Relaxed structures from a DFT study of these cases:
- N on Si's site with added H near the interface of Si4O5N2 on Si(001)
- N on Si's site near the interface of Si4O5N2 on Si(001)

They can include metastable forms and reference structures, such as a clean host or a free molecule. Learned potentials proposed many of the starting structures, and made any amorphous part.

A periodic cell (H6N23O54Si153, net moment 1 μB), relaxed in r2SCAN:
236
Lattice="11.5491 0 0 0 11.5491 0 -0.5436 -0.5228 28.8671" pbc="T T T"
O 10.926 7.289 0.118
O 3.324 11.325 0.332
O 0.422 11.353 0.307
Si 9.314 3.837 0.545
Si 10.326 11.412 0.505
O 5.167 6.03 0.595
Si 4.967 11.257 0.626
Si 2.2 3.573 0.667
Si 4.594 7.543 0.654
Si 5.187 3.288 0.822
Si 9.494 7.448 0.98
Si 2.298 7.596 1.028
Si 1.869 11.357 1.133
Si 9.591 1.791 1.809
O 5.585 8.079 1.833
Si 5.494 5.236 2.036
Si 1.825 5.534 2.041
Si 9.589 9.572 1.963
Si 5.506 1.464 2.136
Si 1.868 1.833 2.248
Si 9.418 5.514 2.206
Si 5.569 9.669 2.288
Si 1.855 9.432 2.397
Si 7.612 1.723 3.265
Si 11.381 1.859 3.42
Si 7.428 5.597 3.406
Si 11.431 5.56 3.432
Si 7.652 9.649 3.394
Si 3.687 5.561 3.522
Si 11.372 9.454 3.525
Si 3.731 1.724 3.65
Si 3.733 9.573 3.757
Si 7.536 3.651 4.742
Si 7.538 7.601 4.704
Si 7.623 -0.068 4.824
Si 11.393 7.496 4.82
Si 11.4 11.448 4.796
Si 3.743 3.687 4.938
Si 11.414 3.705 4.868
Si 3.741 7.515 4.888
Si 3.692 11.452 5.083
Si 9.447 7.528 6.141
Si 9.515 -0.108 6.207
Si 5.695 3.674 6.242
Si 9.454 3.704 6.176
Si 1.774 7.532 6.196
Si 5.688 7.55 6.197
Si 1.706 -0.113 6.273
Si 1.782 3.685 6.251
Si 5.718 11.43 6.256
Si 1.748 9.469 7.55
Si 9.49 9.469 7.518
Si 1.766 1.785 7.635
Si 5.706 1.775 7.638
Si 9.504 1.795 7.583
Si 1.787 5.631 7.595
Si 5.704 5.63 7.582
Si 9.465 5.634 7.556
Si 5.674 9.47 7.574
Si 3.735 1.751 8.931
Si -0.152 5.641 8.948
Si 3.743 5.637 8.932
Si -0.152 9.474 8.922
Si 3.694 9.485 8.879
Si 7.6 9.466 8.934
Si -0.147 1.781 8.984
Si 7.629 1.784 9.008
Si 7.596 5.644 8.986
Si -0.135 -0.172 10.326
Si 3.703 -0.177 10.285
Si 7.605 -0.183 10.33
Si -0.134 3.706 10.315
Si 3.754 3.675 10.268
Si -0.134 7.587 10.312
Si 3.705 7.596 10.28
Si 7.615 7.578 10.348
Si 7.639 3.727 10.353
Si 5.63 -0.171 11.629
Si 1.824 3.646 11.616
Si 5.671 3.705 11.637
Si 5.633 7.655 11.63
Si 1.803 -0.2 11.693
Si 9.517 -0.205 11.728
Si 1.79 7.554 11.686
Si 9.546 7.594 11.738
Si 9.555 3.746 11.75
Si 5.616 5.698 12.884
Si 1.763 1.744 13.034
Si 5.624 1.744 12.97
Si 9.445 1.752 13.024
Si 1.822 5.555 12.953
Si 9.71 5.695 13.11
Si 1.84 9.454 13.123
Si 5.685 9.541 13.097
Si 9.568 9.469 13.205
Si 7.6 5.809 14.079
Si 3.728 5.692 14.309
Si -0.206 1.641 14.378
Si 7.501 1.726 14.38
Si 3.724 1.802 14.351
Si 3.781 9.472 14.499
Si 7.593 9.627 14.538
Si 0.134 5.422 14.585
Si -0.018 9.378 14.594
Si 7.302 3.865 15.265
Si 7.548 7.57 15.634
Si 3.685 3.766 15.677
Si -0.217 -0.2 15.822
Si 3.755 -0.071 15.767
Si 11.163 3.459 15.793
Si 3.816 7.502 15.809
N 0.84 6.286 15.862
Si 7.613 -0.006 16.065
Si 0.192 7.735 16.358
Si 9.001 3.87 16.752
Si 5.622 4.457 16.81
Si 9.506 7.166 16.848
H 1.799 1.783 16.929
Si 1.686 3.518 16.904
Si 5.771 6.804 16.946
Si 1.748 0.185 16.96
Si 5.556 -0.007 17.294
N 9.215 5.457 17.364
Si 9.634 -0.069 17.511
O 0.948 8.335 17.744
O 8.27 2.789 17.82
O 5.287 10.136 18.153
N 5.603 1.356 18.438
O 6.006 3.964 18.362
O 1.971 3.692 18.494
O 6.179 6.973 18.529
O 9.402 10.189 18.477
O 10.166 1.088 18.576
Si 6.859 2.607 18.629
N 9.671 7.585 18.553
Si 9.542 5.933 18.948
O 3.156 8.742 19.207
Si 1.762 0.027 19.312
Si 1.517 8.501 19.266
O 10.936 5.256 19.42
Si 4.269 9.922 19.425
Si 9.286 8.925 19.497
N 3.472 -0.082 19.585
Si 4.481 1.318 19.794
N 0.972 1.547 19.919
Si 7.027 7.027 19.911
N 1.014 10.088 19.905
Si 1.882 3.077 20.014
Si 10.795 1.355 20.065
O 7.345 2.304 20.133
N 8.332 5.84 20.127
N 7.69 8.633 20.052
O 1.118 7.154 20.195
N 3.43 2.544 20.566
Si 0.332 5.732 20.646
O 5.226 9.606 20.704
O 7.401 -0.341 20.793
O 10.279 9.085 20.821
O 10.078 2.545 20.902
O 1.308 4.391 20.873
O 10.554 0.063 21
H 6.027 6.807 20.956
Si 6.828 9.71 21.044
Si 6.972 1.163 21.247
Si -0.158 10.239 21.164
N 5.288 1.149 21.354
Si 8.949 5.642 21.718
N 10.708 5.914 21.95
H 2.794 0.578 22.085
Si 3.809 1.634 22.077
Si 9.189 2.674 22.279
O 8.574 4.166 22.271
O 7.947 1.626 22.453
O 8.062 6.733 22.526
O 7.117 9.275 22.592
O 0.596 10.361 22.61
Si 7.16 7.816 23.305
O 5.595 7.355 23.38
O 3.911 2.062 23.648
O 10.122 2.447 23.568
H 1.299 4.834 23.646
Si 10.94 6.197 23.65
O 10.776 7.783 24.005
Si 1.018 10.882 24.119
H 7.038 4.411 24.311
N 0.834 5.489 24.26
O 3.209 8.088 24.336
O 2.519 -0.072 24.366
O 9.63 5.575 24.407
O 0.04 0.541 24.547
Si 4.68 7.5 24.703
Si 3.574 1.043 24.918
Si 10.494 1.658 24.925
N 7.808 7.77 24.892
N 7.09 4.973 25.15
N 0.871 9.486 25.095
Si 8.368 6.108 25.285
Si 10.893 8.763 25.3
O 4.92 0.287 25.41
O 4.569 6.029 25.413
O 9.778 9.921 25.416
Si 2.179 8.5 25.541
O 9.229 0.926 25.624
N 5.361 8.631 25.812
Si 1.332 5.545 25.922
O -0.48 2.754 25.954
Si 7.044 8.845 26.022
N 7.271 10.566 26.022
O 3.025 1.942 26.145
Si 5.725 5.15 26.172
O 1.8 7.068 26.205
Si 8.903 11.016 26.249
O 2.455 4.455 26.353
Si 5.931 -0.067 26.649
O 10.88 7.902 26.663
O 2.939 9.375 26.658
N 5.09 3.675 26.79
N 8.86 6.168 26.908
Si 3.392 3.294 27.005
N -0.012 5.244 26.962
Si 4.441 9.113 27.169
O 6.494 1.309 27.3
Si -0.394 3.604 27.321
O 6.295 6.033 27.421
Si 10.454 6.507 27.381
O 7.448 8.386 27.535
O 9.241 10.99 27.839
Si 6.07 2.758 27.931
Si 7.63 6.802 27.932
N 5.094 10.551 27.871
O 0.699 2.853 28.234
O 9.846 3.566 28.233
O 4.382 7.901 28.22
O 7.409 3.455 28.51
H 1.222 7.309 28.543
N 3.182 3.004 28.724

A periodic cell (H6N23O54Si153, net moment 1 μB), relaxed in r2SCAN:
236
Lattice="11.5491 0 0 0 11.5491 0 -0.5436 -0.5228 28.8671" pbc="T T T"
O 10.925 7.288 0.123
O 3.315 11.326 0.329
O 0.413 11.356 0.309
Si 9.316 3.837 0.547
Si 10.317 11.414 0.508
O 5.159 6.03 0.596
Si 4.959 11.254 0.626
Si 2.201 3.571 0.667
Si 4.586 7.543 0.654
Si 5.191 3.287 0.826
Si 9.491 7.448 0.981
Si 2.288 7.598 1.026
Si 1.861 11.359 1.133
Si 9.58 1.792 1.813
O 5.57 8.079 1.839
Si 5.486 5.238 2.038
Si 1.815 5.535 2.04
Si 9.575 9.573 1.964
Si 5.495 1.462 2.139
Si 1.856 1.834 2.249
Si 9.408 5.516 2.21
Si 5.553 9.669 2.291
Si 1.838 9.433 2.396
Si 7.598 1.727 3.268
Si 11.367 1.863 3.425
Si 7.416 5.602 3.408
Si 11.42 5.564 3.436
Si 7.636 9.653 3.395
Si 3.674 5.563 3.522
Si 11.355 9.461 3.53
Si 3.716 1.727 3.649
Si 3.713 9.574 3.755
Si 7.516 3.657 4.744
Si 7.517 7.607 4.706
Si 7.598 -0.063 4.826
Si 11.372 7.502 4.824
Si 11.373 11.455 4.807
Si 3.724 3.689 4.938
Si 11.395 3.71 4.873
Si 3.72 7.518 4.889
Si 3.665 11.453 5.078
Si 9.421 7.537 6.146
Si 9.481 -0.098 6.217
Si 5.672 3.678 6.243
Si 9.431 3.712 6.181
Si 1.753 7.54 6.199
Si 5.664 7.557 6.198
Si 1.684 -0.105 6.277
Si 1.764 3.691 6.255
Si 5.685 11.434 6.253
Si 9.452 9.477 7.527
Si 1.744 1.793 7.64
Si 5.666 1.775 7.637
Si 9.463 1.808 7.594
Si 1.762 5.638 7.597
Si 5.672 5.637 7.58
Si 9.432 5.643 7.561
Si 1.723 9.478 7.553
Si 5.643 9.478 7.575
Si 3.715 5.648 8.938
Si 11.369 5.65 8.943
Si 3.667 9.496 8.886
Si 7.558 9.473 8.948
Si 11.366 9.488 8.918
Si 3.707 1.771 8.95
Si 7.573 1.789 9.014
Si 11.372 1.788 8.977
Si 7.555 5.65 8.988
Si -0.151 -0.159 10.325
Si 3.695 -0.165 10.294
Si 7.593 -0.173 10.345
Si -0.183 3.711 10.303
Si 3.707 3.701 10.293
Si -0.167 7.601 10.302
Si 3.677 7.607 10.286
Si 7.536 3.735 10.354
Si 7.549 7.579 10.358
Si 5.624 -0.145 11.646
Si 1.762 3.673 11.627
Si 1.791 -0.176 11.688
Si 9.518 -0.21 11.746
Si 9.47 3.701 11.689
Si 5.588 3.78 11.708
Si 1.756 7.58 11.678
Si 9.497 7.593 11.705
Si 5.576 7.656 11.679
Si 1.608 5.588 12.94
Si 1.742 1.766 13.03
Si 5.612 1.779 12.979
Si 9.438 1.754 13.037
Si 9.515 5.645 12.994
Si 5.378 5.764 13.031
Si 1.834 9.481 13.114
Si 5.714 9.564 13.113
Si 9.582 9.438 13.202
Si 7.47 5.826 14.072
Si 3.705 1.864 14.341
Si -0.198 1.692 14.396
Si 7.494 1.738 14.391
Si -0.172 5.645 14.473
Si 3.796 9.581 14.477
Si 3.203 5.803 14.611
Si 0.006 9.287 14.597
Si 7.63 9.612 14.554
Si 7.32 3.88 15.281
Si 3.655 3.782 15.725
Si 7.716 7.553 15.655
Si -0.203 -0.234 15.796
Si 3.767 0.009 15.769
Si 11.211 3.588 15.761
N 2.314 6.856 15.842
Si 3.853 7.71 15.908
Si 7.64 -0.006 16.063
Si 0.593 7.49 16.141
Si 9.042 3.875 16.752
Si 5.632 4.482 16.813
Si 9.808 7.124 16.835
Si 1.749 0.128 16.96
H 1.707 1.746 16.965
Si 1.706 3.402 16.951
Si 5.849 6.841 16.96
Si 5.584 0.004 17.285
N 9.295 5.452 17.367
Si 9.672 -0.083 17.503
O 1.091 8.197 17.701
O 8.29 2.8 17.817
O 5.314 10.134 18.122
N 5.629 1.356 18.441
O 6.014 3.968 18.36
O 1.96 3.651 18.533
N 9.809 7.572 18.539
O 9.464 10.175 18.47
O 10.201 1.08 18.565
Si 6.88 2.617 18.627
O 6.224 6.953 18.55
Si 9.602 5.929 18.95
Si 1.584 8.428 19.23
O 3.23 8.703 19.204
Si 1.799 -0.023 19.315
O 10.979 5.219 19.437
Si 4.322 9.901 19.413
Si 9.369 8.899 19.475
N 3.51 -0.11 19.58
Si 4.512 1.295 19.799
N 1.009 1.494 19.931
Si 7.085 7.027 19.919
N 1.063 10.024 19.88
Si 1.903 3.031 20.049
N 7.765 8.625 20.024
Si 10.829 1.314 20.06
O 7.367 2.312 20.131
N 8.387 5.847 20.122
O 1.185 7.102 20.201
N 3.458 2.51 20.583
Si 0.377 5.699 20.661
O 5.3 9.595 20.674
O 7.458 -0.341 20.769
O 10.332 9.043 20.824
O 10.118 2.503 20.903
O 1.333 4.344 20.912
O 10.593 0.009 20.975
H 6.09 6.824 20.971
Si 6.901 9.702 21.016
Si -0.102 10.194 21.149
Si 7.01 1.154 21.235
N 5.328 1.122 21.354
Si 8.99 5.633 21.717
N 10.744 5.902 21.958
H 2.854 0.524 22.093
Si 3.85 1.598 22.085
O 8.613 4.151 22.25
Si 9.224 2.658 22.273
O 7.979 1.614 22.447
O 8.091 6.712 22.53
O 7.174 9.261 22.566
O 0.647 10.347 22.597
Si 7.189 7.809 23.295
O 5.618 7.367 23.372
O 10.147 2.441 23.569
O 3.936 2.044 23.651
H 1.327 4.838 23.654
Si 10.96 6.189 23.657
O 10.787 7.774 24.01
Si 1.036 10.87 24.114
H 7.053 4.402 24.311
N 0.852 5.483 24.271
O 3.223 8.079 24.333
O 2.532 -0.078 24.374
O 9.648 5.564 24.411
O 0.049 0.524 24.538
Si 4.698 7.497 24.696
Si 3.588 1.035 24.924
Si 10.51 1.647 24.924
N 7.825 7.764 24.888
N 7.105 4.964 25.149
N 0.883 9.476 25.092
Si 8.383 6.1 25.283
Si 10.905 8.755 25.304
O 4.931 0.279 25.419
O 4.587 6.021 25.397
O 9.79 9.913 25.424
Si 2.193 8.492 25.539
O 9.241 0.917 25.618
N 5.374 8.623 25.812
Si 1.344 5.541 25.932
O -0.472 2.743 25.958
Si 7.057 8.838 26.018
N 7.28 10.56 26.022
O 3.036 1.939 26.146
Si 5.737 5.142 26.168
O 1.817 7.064 26.212
Si 8.911 11.011 26.249
O 2.468 4.453 26.361
Si 5.942 -0.075 26.657
O 10.894 7.894 26.667
O 2.952 9.373 26.652
N 5.1 3.67 26.791
N 8.87 6.161 26.908
Si 3.402 3.289 27.009
N -0.003 5.238 26.968
Si 4.452 9.106 27.168
O 6.501 1.302 27.308
Si -0.387 3.597 27.323
O 6.302 6.029 27.417
Si 10.462 6.501 27.387
O 7.459 8.381 27.531
O 9.238 10.994 27.841
Si 6.077 2.754 27.934
Si 7.637 6.796 27.929
N 5.1 10.543 27.876
O 0.708 2.844 28.23
O 9.858 3.563 28.244
O 4.386 7.894 28.219
O 7.417 3.455 28.504
H 1.216 7.313 28.54
N 3.187 3.001 28.727

A periodic cell (H6N23O54Si153, charge +2, net moment 1 μB), relaxed in r2SCAN:
236
Lattice="11.5491 0 0 0 11.5491 0 -0.5436 -0.5228 28.8671" pbc="T T T"
O 10.914 7.283 0.121
O 0.413 11.35 0.333
O 3.319 11.329 0.364
Si 9.301 3.839 0.543
Si 10.314 11.413 0.501
O 5.169 6.026 0.608
Si 4.965 11.265 0.624
Si 2.194 3.567 0.661
Si 4.595 7.539 0.656
Si 5.182 3.282 0.808
Si 9.48 7.441 0.971
Si 2.296 7.589 1.025
Si 1.86 11.357 1.145
Si 9.581 1.792 1.814
O 5.581 8.084 1.838
Si 5.491 5.23 2.042
Si 9.573 9.564 1.962
Si 5.509 1.472 2.149
Si 1.819 5.53 2.054
Si 9.407 5.513 2.212
Si 1.859 1.839 2.268
Si 5.564 9.665 2.306
Si 1.847 9.415 2.41
Si 7.612 1.721 3.273
Si 11.368 1.859 3.423
Si 7.422 5.591 3.412
Si 11.42 5.552 3.432
Si 7.648 9.648 3.401
Si 3.68 5.549 3.525
Si 11.356 9.458 3.52
Si 3.73 1.721 3.653
Si 3.72 9.571 3.766
Si 7.528 3.65 4.749
Si 7.533 7.599 4.705
Si 7.622 -0.072 4.829
Si 11.391 7.492 4.818
Si 11.396 11.444 4.801
Si 11.402 3.703 4.879
Si 3.743 7.505 4.896
Si 3.738 3.683 4.952
Si 3.698 11.447 5.097
Si 9.44 7.526 6.136
Si 9.441 3.697 6.181
Si 1.77 7.532 6.192
Si 5.69 7.553 6.202
Si 9.509 11.435 6.207
Si 1.702 -0.111 6.273
Si 1.774 3.68 6.254
Si 5.692 3.67 6.251
Si 5.726 11.432 6.267
Si 1.756 9.468 7.548
Si 9.492 9.464 7.515
Si 1.761 1.782 7.641
Si 9.487 1.783 7.58
Si 1.784 5.629 7.591
Si 5.702 5.633 7.585
Si 9.459 5.631 7.551
Si 5.684 9.471 7.584
Si 5.709 1.776 7.653
Si 3.735 1.742 8.932
Si -0.158 5.642 8.935
Si 3.741 5.638 8.926
Si -0.153 9.473 8.912
Si 3.699 9.483 8.878
Si 7.613 9.469 8.945
Si -0.169 1.777 8.967
Si 7.63 1.777 9.031
Si 7.596 5.648 8.988
Si -0.165 -0.169 10.307
Si 3.689 -0.185 10.292
Si -0.147 3.701 10.291
Si 3.769 3.673 10.251
Si -0.131 7.584 10.299
Si 3.709 7.595 10.275
Si 7.667 3.736 10.362
Si 7.626 7.579 10.354
Si 7.585 11.359 10.359
Si 1.817 3.601 11.559
Si 5.692 3.665 11.622
Si 5.637 7.643 11.627
Si 1.761 -0.197 11.665
Si 9.509 -0.163 11.741
Si 1.79 7.556 11.673
Si 9.564 7.63 11.744
Si 5.598 11.323 11.661
Si 9.59 3.802 11.782
Si 5.746 5.667 12.838
Si 1.921 5.505 12.855
Si 1.774 1.738 13.012
Si 5.638 1.706 12.967
Si 9.468 1.804 13.04
Si 1.751 9.473 13.096
Si 9.838 5.778 13.159
Si 5.602 9.475 13.152
Si 9.502 9.508 13.207
Si 7.691 5.828 14.099
Si 3.837 5.499 14.176
Si 3.728 1.695 14.333
Si 7.513 1.726 14.378
Si -0.164 1.814 14.382
Si 3.625 9.363 14.512
Si 0.433 5.612 14.637
Si -0.102 9.525 14.597
Si 7.535 9.62 14.556
Si 7.344 3.87 15.251
Si 3.216 7.226 15.598
Si 3.74 3.645 15.652
N 1.393 6.78 15.676
Si 7.462 7.568 15.665
Si 3.718 -0.166 15.779
Si -0.239 -0.045 15.822
Si -0.26 3.641 15.858
Si 7.593 -0.002 16.068
Si 0.25 7.898 16.36
Si 9.026 3.862 16.758
Si 5.635 4.423 16.786
Si 9.515 7.111 16.822
Si 1.732 0.129 16.997
H 1.871 1.739 16.984
Si 1.793 3.389 16.955
Si 5.54 6.776 16.967
Si 5.539 -0.023 17.298
N 9.196 5.447 17.375
Si 9.618 -0.026 17.519
O 8.286 2.765 17.793
O 0.944 8.423 17.782
O 5.287 10.119 18.154
O 6.033 3.947 18.333
N 5.597 1.348 18.428
O 9.43 10.191 18.432
O 2.067 3.667 18.523
O 6.134 6.921 18.501
N 9.707 7.593 18.501
O 10.165 1.108 18.594
Si 6.873 2.584 18.614
Si 9.552 5.948 18.951
O 3.159 8.743 19.219
Si 1.523 8.527 19.322
Si 1.767 0.026 19.36
O 10.953 5.274 19.403
Si 4.277 9.921 19.436
Si 9.288 8.929 19.456
N 3.481 -0.081 19.584
Si 4.494 1.315 19.808
N 0.982 1.551 19.932
Si 7.005 7.024 19.879
N 7.682 8.63 19.985
N 1.026 10.098 19.96
Si 10.801 1.368 20.083
O 7.367 2.283 20.11
Si 1.91 3.071 20.05
N 8.335 5.862 20.113
O 1.118 7.16 20.2
N 3.447 2.529 20.602
Si 0.333 5.732 20.654
O 5.239 9.603 20.703
O 7.426 -0.352 20.761
O 10.265 9.092 20.79
O 10.098 2.567 20.912
O 1.312 4.394 20.87
H 6.019 6.822 20.939
O 10.543 0.072 21.004
Si 6.846 9.701 21.018
Si 6.999 1.147 21.235
Si -0.182 10.243 21.187
N 5.316 1.135 21.353
Si 8.94 5.646 21.715
N 10.702 5.915 21.945
H 2.846 0.529 22.096
Si 3.841 1.606 22.099
Si 9.195 2.684 22.284
O 8.561 4.167 22.252
O 7.969 1.616 22.439
O 8.047 6.729 22.518
O 7.15 9.266 22.56
O 0.553 10.356 22.637
Si 7.157 7.82 23.299
O 5.586 7.382 23.373
O 10.118 2.465 23.578
O 3.925 2.044 23.663
H 1.274 4.808 23.661
Si 10.934 6.197 23.651
O 10.773 7.781 24.008
Si 0.998 10.883 24.139
H 7.024 4.413 24.303
N 0.828 5.489 24.262
O 3.198 8.099 24.342
O 2.503 -0.075 24.373
O 9.619 5.572 24.398
O 0.028 0.549 24.561
Si 4.67 7.509 24.698
Si 3.564 1.03 24.929
Si 10.48 1.665 24.932
N 7.802 7.769 24.889
N 7.08 4.971 25.144
N 0.859 9.488 25.114
Si 8.36 6.104 25.278
Si 10.883 8.761 25.305
O 4.904 0.269 25.426
O 4.561 6.034 25.401
O 9.769 9.921 25.415
O 9.213 0.93 25.625
Si 2.169 8.504 25.55
N 5.355 8.63 25.817
Si 1.324 5.547 25.924
O 11.053 2.757 25.965
Si 7.04 8.841 26.021
N 7.265 10.562 26.029
O 3.016 1.935 26.154
Si 5.714 5.153 26.161
O 1.791 7.069 26.212
Si 8.896 11.018 26.244
O 2.446 4.455 26.359
Si 5.928 -0.072 26.652
O 10.865 7.902 26.67
O 2.93 9.373 26.674
N 5.081 3.676 26.787
N 8.85 6.159 26.905
Si 3.385 3.292 26.995
N -0.016 5.245 26.97
Si 4.435 9.11 27.17
O 6.488 1.306 27.303
Si -0.403 3.609 27.325
O 6.28 6.029 27.419
Si 10.442 6.504 27.38
O 7.443 8.382 27.536
O 9.242 10.994 27.838
Si 6.065 2.759 27.916
Si 7.618 6.795 27.922
N 5.089 10.548 27.883
O 0.686 2.849 28.241
O 4.381 7.903 28.231
O 9.845 3.576 28.252
O 7.399 3.455 28.511
H 1.208 7.308 28.546
N 3.176 3 28.727

A periodic cell (H6N23O54Si153, charge +2, net moment 1 μB), relaxed in r2SCAN:
236
Lattice="11.5491 0 0 0 11.5491 0 -0.5436 -0.5228 28.8671" pbc="T T T"
O 10.92 7.283 0.118
O 3.31 11.338 0.336
O 0.409 11.369 0.325
Si 9.313 3.836 0.535
Si 10.313 11.419 0.512
O 5.16 6.042 0.606
Si 4.953 11.259 0.625
Si 2.203 3.581 0.679
Si 4.584 7.554 0.662
Si 5.192 3.295 0.828
Si 9.485 7.45 0.972
Si 2.285 7.618 1.033
Si 1.859 11.374 1.141
Si 9.572 1.8 1.818
O 5.555 8.091 1.86
Si 5.485 5.248 2.043
Si 1.813 5.554 2.045
Si 9.567 9.579 1.966
Si 5.49 1.471 2.147
Si 9.406 5.52 2.203
Si 1.854 1.848 2.265
Si 5.543 9.683 2.299
Si 1.835 9.451 2.412
Si 7.589 1.744 3.277
Si 11.358 1.882 3.429
Si 7.415 5.619 3.409
Si 11.414 5.584 3.433
Si 7.627 9.673 3.402
Si 3.671 5.583 3.528
Si 11.345 9.483 3.535
Si 3.716 1.745 3.662
Si 3.709 9.6 3.773
Si 7.508 7.627 4.709
Si 11.357 -0.07 4.817
Si 7.581 -0.041 4.842
Si 7.508 3.679 4.75
Si 11.361 7.522 4.824
Si 3.717 3.712 4.948
Si 11.386 3.735 4.873
Si 3.713 7.538 4.897
Si 3.659 -0.07 5.102
Si 9.411 7.565 6.147
Si 9.463 -0.068 6.231
Si 9.424 3.743 6.182
Si 1.741 7.564 6.198
Si 5.657 7.585 6.208
Si 1.669 -0.077 6.287
Si 5.675 -0.078 6.29
Si 1.752 3.719 6.257
Si 5.665 3.71 6.255
Si 9.442 9.502 7.534
Si 1.72 1.827 7.646
Si 9.442 1.849 7.603
Si 1.746 5.668 7.598
Si 5.661 5.667 7.595
Si 9.42 5.675 7.564
Si 1.708 9.501 7.555
Si 5.632 9.501 7.596
Si 5.649 1.829 7.677
Si 3.694 5.685 8.944
Si 11.353 5.683 8.948
Si 3.644 9.525 8.895
Si 11.355 9.515 8.925
Si 3.667 1.827 8.975
Si 11.349 1.814 8.983
Si 7.55 5.69 8.999
Si 7.556 9.508 8.962
Si 7.571 1.856 9.052
Si -0.154 -0.133 10.331
Si 3.679 -0.126 10.286
Si 7.606 -0.129 10.345
Si 11.314 3.742 10.299
Si 3.634 3.767 10.329
Si -0.174 7.631 10.312
Si 3.655 7.633 10.3
Si 7.508 3.816 10.415
Si 7.549 7.61 10.375
Si 5.622 -0.081 11.604
Si 1.789 -0.135 11.693
Si 1.659 3.728 11.667
Si 5.518 3.837 11.735
Si 9.468 3.751 11.747
Si 1.732 7.611 11.715
Si 9.507 7.634 11.732
Si 5.567 7.716 11.677
Si 9.528 -0.18 11.76
Si 1.724 1.806 13.036
Si 5.583 1.816 12.966
Si 1.491 5.645 13.028
Si 5.307 5.842 13.048
Si 9.42 1.78 13.053
Si 9.505 5.716 13.067
Si 1.895 9.522 13.122
Si 5.755 9.644 13.063
Si 9.627 9.463 13.23
Si 7.408 5.804 14.064
Si 3.689 1.894 14.335
Si -0.208 1.724 14.393
Si 7.459 1.732 14.375
Si 3.257 5.734 14.5
Si 3.884 9.667 14.457
Si 7.651 9.689 14.533
Si 0.088 9.363 14.633
Si -0.27 5.681 14.791
Si 7.262 3.859 15.275
Si 7.495 7.595 15.539
Si 3.617 3.782 15.735
N 2.651 6.953 15.66
Si -0.175 -0.175 15.812
Si 3.791 0.059 15.758
Si 11.168 3.53 15.884
Si 7.637 0.023 16.075
Si 1.038 7.536 16.058
Si 3.986 8.006 16.114
Si 9.368 6.922 16.743
Si 8.956 3.744 16.769
Si 5.592 4.464 16.824
Si 1.788 0.122 16.966
H 1.752 1.733 16.981
Si 1.697 3.368 17.004
Si 5.83 6.822 16.983
Si 5.581 0.008 17.295
N 9.152 5.329 17.402
Si 9.682 -0.064 17.478
O 1.189 8.004 17.665
O 8.204 2.675 17.801
O 5.317 10.113 18.085
N 9.799 7.527 18.318
O 5.988 3.952 18.358
O 9.517 10.143 18.375
N 5.595 1.328 18.472
O 6.283 6.914 18.538
O 10.2 1.075 18.559
O 2.001 3.598 18.57
Si 6.817 2.583 18.662
Si 9.649 5.903 18.921
Si 1.654 8.348 19.235
O 3.283 8.635 19.192
Si 1.823 -0.081 19.316
O 11.039 5.231 19.379
Si 9.405 8.858 19.351
Si 4.359 9.857 19.404
N 3.524 -0.176 19.596
Si 4.505 1.236 19.847
N 1.096 9.939 19.821
N 1.018 1.422 19.935
Si 7.135 7.028 19.915
N 7.815 8.625 19.94
Si 10.835 1.246 20.065
Si 1.912 2.963 20.084
N 8.466 5.89 20.111
O 7.32 2.33 20.164
O 1.234 7.042 20.189
N 3.46 2.448 20.619
O 5.365 9.552 20.633
O 7.485 -0.336 20.723
Si 0.4 5.651 20.669
O 10.4 8.919 20.678
O 10.589 -0.108 20.9
O 10.133 2.425 20.918
O 1.318 4.279 20.919
H 6.134 6.834 20.959
Si 6.966 9.694 20.973
Si -0.078 10.097 21.1
Si 7.013 1.136 21.254
N 5.333 1.059 21.386
Si 9.021 5.628 21.725
N 10.772 5.879 21.947
H 2.875 0.457 22.114
Si 3.857 1.542 22.129
O 8.629 4.131 22.191
Si 9.233 2.638 22.283
O 7.992 1.59 22.455
O 8.093 6.699 22.506
O 7.246 9.24 22.511
O 0.661 10.283 22.545
Si 7.206 7.807 23.285
O 5.627 7.402 23.352
O 10.145 2.463 23.586
O 3.927 2.02 23.675
H 1.269 4.741 23.695
Si 10.974 6.173 23.661
O 10.789 7.758 23.997
Si 1.032 10.838 24.081
H 7.049 4.382 24.306
N 0.862 5.468 24.269
O 3.228 8.079 24.322
O 2.517 -0.096 24.372
O 9.638 5.549 24.375
O 0.027 0.495 24.45
Si 4.704 7.5 24.684
Si 10.525 1.628 24.919
N 7.832 7.757 24.877
Si 3.572 1.008 24.951
N 7.103 4.953 25.138
N 0.88 9.457 25.071
Si 8.384 6.084 25.273
Si 10.903 8.739 25.299
O 4.92 0.254 25.428
O 4.596 6.017 25.369
O 9.79 9.897 25.425
Si 2.196 8.483 25.53
O 9.258 0.903 25.618
N 5.378 8.617 25.81
Si 1.347 5.53 25.936
O -0.425 2.702 25.958
Si 7.061 8.832 26.012
N 7.282 10.556 26.02
O 3.027 1.919 26.168
Si 5.733 5.136 26.155
O 1.818 7.054 26.202
Si 8.916 11.001 26.251
O 2.469 4.44 26.357
O 2.952 9.364 26.646
Si 5.944 -0.082 26.662
O 10.898 7.872 26.656
N 5.095 3.665 26.787
N 8.871 6.145 26.897
Si 3.4 3.28 27.014
N -0.003 5.219 26.967
Si 4.452 9.102 27.166
O 6.498 1.299 27.309
Si -0.381 3.574 27.32
O 6.298 6.025 27.403
Si 10.461 6.484 27.383
O 7.471 8.371 27.521
O 9.239 10.989 27.845
Si 6.074 2.753 27.93
Si 7.636 6.786 27.916
N 5.099 10.539 27.881
O 9.847 3.533 28.219
O 4.39 7.897 28.225
O 0.704 2.839 28.253
O 7.409 3.462 28.506
H 1.204 7.34 28.551
N 3.186 3.009 28.736
